Crystal	Space group	Method	Bulk modulus [GPa]
Nb3BP	Cmcm, no. 63	DFT-r2SCAN	211
Zr2Zn16In	R3m, no. 160	DFT-r2SCAN	106
YCo4Ge6	I-42m, no. 121	DFT-r2SCAN	144
ordered Mg1.5Zn0.5Ni	Fd-3m, no. 227	DFT-r2SCAN	82
Ti4ZnAlN2	P-6m2, no. 187	DFT-r2SCAN	162
C16H20Br4CdN6O8	P-1, no. 2	r2SCAN+rVV10	22
MgC2	P42/mnm	DFT-r2SCAN	83
α-zinc phosphate	-	DFT-r2SCAN	38
Ba5Au4In	P4/mmm	DFT-r2SCAN	33
CaLaBiFeO6	Pc, no. 7	r2SCAN+U	148
MnAuSn2	P-3m1, no. 164	DFT-r2SCAN	71
La2PdZn3Al4	P-4m2, no. 115	DFT-r2SCAN	83
La2MgO4	Cmce, no. 64	DFT-r2SCAN	129
Sc4MnAg3	P4/mmm	DFT-r2SCAN	80
Sr2Cu4Al5	Fmmm	DFT-r2SCAN	66
SrNi5Si2	Immm	DFT-r2SCAN	114
ZnIrSbO6	P42nm, no. 102	DFT-r2SCAN	211
lithium hafnate (Li2HfO3)	C2/c, no. 15	DFT-r2SCAN	115
MgPt6Ga8	R-3, no. 148	DFT-r2SCAN	149
TmPdZn	P-62m, no. 189	DFT-r2SCAN	103
ZnInF3	Pm-3m, no. 221	DFT-r2SCAN	86
Sn2ClF3	P213, no. 198	DFT-r2SCAN	21
CsTmSiS4	P212121, no. 19	r2SCAN+rVV10	30
BaZrMoN4	P21/m, no. 11	DFT-r2SCAN	75